With DFT-r2SCAN, we obtain for the 24 Ga atoms in InGaZnO4 in a low-density amorphous state at 5.24 g/cm³ (defect-free, quenched sample 6) (remark: such values missed their lab check; a learned potential made the glass) a mean size of the quadrupole coupling C_Q of ⁷¹Ga (over all) of 15.7 MHz, a mean size of the quadrupole coupling C_Q of ⁷¹Ga (over the 21 bonded to 4 O) of 16.3 MHz and a mean size of the quadrupole coupling C_Q of ⁷¹Ga (over the 3 bonded to 5 O) of 11.7 MHz.